r2SCAN+rVV10 shifted to the HSE06 gap gives C36H34N2NiO6 [No. 2] a refractive index for 589 nm light polarised at an angle of 26° to the b-axis of 1.67, a n at 589 nm along the indicatrix axis 53° from the crystallographic c axis of 1.94 and a n at 589 nm along the indicatrix axis 38° from the crystallographic c axis of 2.21.